Simulation summary

gaseous SnClBr2⁺, singlet, cation of: dibromochlorotin by ωB97X-D3(BJ) → Sn-Cl distance 2.225 Å, Sn-Br distance (center to ligand) 2.354 Å, Br-Sn-Br angle 122 degrees, Br-Sn-Cl angle 119 degrees
abstraction SnCl$_4$(g) + SiH$_3$(g) → SnCl$_3$(g) + SiH$_3$Cl(g) by ωB97X-D3(BJ) → Sn-Cl distance (reacting bond in the first reactant) 2.28 Å, Sn-Cl Mayer bond order (reacting bond in the first reactant) 1.04, Hirshfeld charge on the Sn in the first reactant 0.56 e
gaseous SnCl3, name: tin trichloride by ωB97X-D3(BJ) → Sn-Cl distance (center to ligand) 2.315 Å, Cl-Sn-Cl angle 107 degrees
reactant adduct of the vapor-phase abstraction step SnCl$_4$ + SiH$_3$ → SnCl$_3$ + SiH$_3$Cl, doublet state by ωB97X-D3(BJ) → Sn-Cl distance (bond that the reaction breaks) 2.32 Å, Sn-Cl Mayer bond order (bond that the reaction breaks) 0.95, Si-Cl distance (bond that the reaction forms) 3.30 Å, Si-Cl Mayer bond order (bond that the reaction forms) 0.07
first-order saddle point on the gas-phase ligand-exchange pathway from SnCl$_4$ + Al(C$_2$H$_5$)$_3$ to Sn(C$_2$H$_5$)Cl$_3$ + Al(C$_2$H$_5$)$_2$Cl, reaction path with spin multiplicity 1 by ωB97X-D3(BJ) → Sn-Cl distance (breaking bond) 2.33 Å, Sn-Cl Mayer bond order (breaking bond) 0.83, Al-C distance (breaking bond) 2.00 Å, Al-C Mayer bond order (breaking bond) 0.89, Sn-C distance (forming bond) 3.01 Å, Sn-C Mayer bond order (forming bond) 0.19
gaseous SnCl2 by PBE0-D3(BJ) → Sn-Cl distance (centre to ligand) 2.364 Å, intrinsic atomic orbital charge on the central Sn 0.79 e, Bader charge on the central Sn 1.21 e
gaseous SnCl4(NH3)⁻, doublet, anion of: amminetetrachlorotin by ωB97X-D3(BJ) → Sn-Cl distance (center to ligand) 2.506 Å, Sn-N distance 2.241 Å, smallest Cl-Sn-Cl angle 89 degrees, largest Cl-Sn-Cl angle 167 degrees, smallest Cl-Sn-N angle 83 degrees, largest Cl-Sn-N angle 84 degrees
gaseous SnCl2⁻, doublet, anion of: tin dichloride by ωB97X-D3(BJ) → Sn-Cl distance (center to ligand) 2.481 Å, Cl-Sn-Cl angle 97 degrees
gaseous SnCl2Br⁻, singlet, anion of: bromodichlorotin by ωB97X-D3(BJ) → Sn-Cl distance (center to ligand) 2.448 Å, Sn-Br distance 2.605 Å, smallest Br-Sn-Cl angle 96 degrees, largest Br-Sn-Cl angle 97 degrees, Cl-Sn-Cl angle 96 degrees
transition state for formation of Sn(SiH$_3$)Cl and HCl from SnCl$_2$ and SiH$_4$ by homogeneous vapor-phase silylation, reaction path with spin multiplicity 1 by ωB97X-D3(BJ) → Sn-Cl distance (breaking bond) 2.69 Å, Sn-Cl Mayer bond order (breaking bond) 0.49, H-Si distance (breaking bond) 1.95 Å, H-Si Mayer bond order (breaking bond) 0.27, Sn-Si distance (forming bond) 2.75 Å, Sn-Si Mayer bond order (forming bond) 0.65
gaseous SnCl3(OH) by PBE0-D3(BJ) → Sn-Cl distance (centre to ligand) 2.291 Å, Sn-O distance (centre to ligand) 1.935 Å, intrinsic atomic orbital charge on the central Sn 1.46 e, Bader charge on the central Sn 2.18 e
gaseous SnCl2(OH2), name: aquadichlorotin by ωB97X-D3(BJ) → Sn-Cl distance (center to ligand) 2.399 Å, Sn-O distance 2.400 Å, Cl-Sn-Cl angle 97 degrees, Cl-Sn-O angle 81 degrees